Simulation summary

Q: What does r²SCAN give for an ordered substitutional alloy with Be occupying 1/16 of the Ge sites in germanium [#227] (neutral Ge15Be supercell, space group R3m, uniaxial tension along [111], all other stress components relaxed)?
A: The bond distance r_Ge–Be (bond with the largest elongation, ε_tensile = 12.5%) is 2.424 angstrom, the bond distance r_Ge–Be (bond with the largest elongation, ε_tensile = 15%) is 2.486 angstrom, the bond distance r_Ge–Be (bond with the largest elongation, ε_tensile = 17.5%) is 2.554 angstrom, the bond distance r_Ge–Be (bond with the largest elongation, ε_tensile = 20%) is 2.639 angstrom, the bond distance r_Ge–Be (bond with the largest elongation, ε_tensile = 21.1%) is 2.706 angstrom and the bond distance r_Ge–Be (bond with the largest elongation, ε_tensile = 22.5%) is 2.758 angstrom.